Formula & Space group & Functional & Mean distance from the Se site to its 3 nearest neighbours [Å] \\
\hline
HfSnSe$_{4}$ & C2/m & r²SCAN+D3(BJ) & 2.698 \\